Computed values

GGA-PBEsol predicts that BaCaNi (P2_1/m) (-2% uniaxial strain along [100]) has a lowest optical phonon at the zone centre (negative if imaginary) of 51.37 cm⁻¹.

PET-OMAD-S+D3(BJ) (machine-learned potential) predicts that Mg2TeSe (P4/mmm) (1 + 1 superlattice) has a volume of 22.1 Å³/atom.

rev-vdW-DF2 gives Hf4PbSiAs6 (I-42m) a density of states within about 0.4 eV of the Fermi level of 0.398 states/eV per atom.

rVV10 gives Sc2Se2Te (R-3m) a volume of 26.9 Å³/atom.